r²SCAN run on Mg3ZnO4 (P-43m), (210) surface, half a plane of Mg termination above half a plane of O, Mg (out of MgZn) and 2 O, from the bulk band edges finished: EA = 2.4 eV
HSE06 run on CuZnF4 (C2/c), (101) surface, 2 F termination above CuZn, from the bulk band edges finished: EA = 4.3 eV